DFT results

Bi2MgO in Pmna, no. 53 | r2SCAN meta-GGA | average interband ε2 from 800 to 2500 nm: 93.4 | spectrally averaged (700–1350 nm) volume-normalised absorption of a small nanosphere in water: 1.0 μm² per μm³ | spectrally averaged (400–700 nm) volume-normalised absorption of a small nanosphere in water: 4.7 μm² per μm³
SnPa2Th2N4Te in P4/mmm, no. 123 | r2SCAN meta-GGA | computed energy band gap: 0.00 eV
PbSnGe2Te4 in R3m, temperature: 300 | Boltzmann equation in r²SCAN+rVV10 | κl,avg (300 K, phonon BTE, r2SCAN): 1.03 W/m·K | minimum over directions of the lattice thermal conductivity κl at 300 K from r2SCAN Boltzmann transport: 0.77 W/m·K | r2SCAN Boltzmann-transport lattice thermal conductivity anisotropy (highest/lowest direction) at 300 K: 1.50 | mean fractional phonon linewidth at T = 300 K from r²SCAN Boltzmann transport calculations: 3.87 % | ratio of coherence conductivity κc to total lattice thermal conductivity κL at 300 K (BTE with the r2SCAN functional): 22.31 %
GaGe8As in R3m, no. 160 | r2SCAN meta-GGA | shear elastic modulus: 53 GPa | Young's modulus: 127 GPa
lutetium scandium oxide in P6_3cm, no. 185 | r2SCAN meta-GGA | ΔEf: -3.81 eV per atom
Pb7Sb2F20 in P-1, no. 2 | HSE06 hybrid DFT | computed minimum direct band gap: 5.66 eV | computed E_gap with SO coupling: 5.23 eV
ordered Hf0.5Zr0.5N in P4/mmm, no. 123 | r²SCAN, from the Fermi surface | ⟨ωp⟩: 8.99 eV
Pd3Mg3LiGeSb2 in Imm2, no. 44 | r²SCAN+rVV10 | photon-energy span of the optically clear window above the lowest-lying plasmon mode: 0.00 eV | hyperbolic window width ΔE: 0.00 eV | C*: 39 | lightness in CIE L*a*b* colour space: 50 | a* (CIE 1976 L*a*b*): 32 | color coordinate b*: -22